| Crystal | Space group | Functional | Magnetic moment [μB/atom] |
|---|---|---|---|
| monoclinic Ta3Ru2CuSn3 | Cc, #9 | DFT (r2SCAN) | 0.00 |
| orthorhombic Pd5Ga3 | Pbam, #55 | DFT (r2SCAN) | 0.00 |